Computed values

hafnium diboride (P6/mmm), V_B–C complex, C coordinated by 3 B / r²SCAN (remark: not checked against measurements) / binding energy of interstitial C to the vacancy (positive if they attract, without zero-point energy): 6.10 eV / binding energy of interstitial C to the vacancy (positive if they attract, with zero-point energy): 6.15 eV